Calculated properties

Calculations on an I atom (in H2IO3Si; bonded to Si; accepting an H bond from O) of the adsorbed product of the step O-SiH2I* + O3 → O-SiHI(OOOH)* (earlier: SiH2I2 binds at O-H and loses I as HI) on α-cristobalite SiO2(101) with 4.9 single silanols per nm² (coverage 0.61 per nm²) with r²SCAN+rVV10 (remark: the product may have lower forms) yield a length of the I–Si bond of 2.45 Å, a H···acceptor distance of the hydrogen bond accepted from O of 2.80 Å and a height along the surface normal, measured from the adsorbate-free slab's topmost heavy atom of 2.5 Å.